Computed values

| crystal | symmetry | system | functional | near-Fermi-level density of states (DOS, window half-width ≈ 0.2 eV) [states/eV per atom] | average band velocity magnitude at EF [10⁵ m/s] |
|---|---|---|---|---|---|
| VPt | P4/nmm | on the lattice of VNi | r2SCAN-L | 0.721 | 3.521 |